Computed values

compound, symmetry, method, remark, energy of formation [eV per atom]
Br₆NbV, I4/mmm, PBEsol, -, -0.80
BiIn₄P₂Sb, P3m1, SOGGA, -, 0.02
AlAu₂Mg, P4/mmm, BEEF-vdW, -, -0.42
K2BaSnI6, R3, HSE06, -, -1.47
Br₃I₂In₅, C2/m, LDA, -, -0.77
Bi₂KNaSn₂, P4mm, PBEsol, -, -0.16
HgMgP₄Si₂, I4̄, LDA, doubtful: it includes the strain energy of another functional's geometry, -0.28
CdHg₂MgTe₄, Pm, HSE06, -, -0.54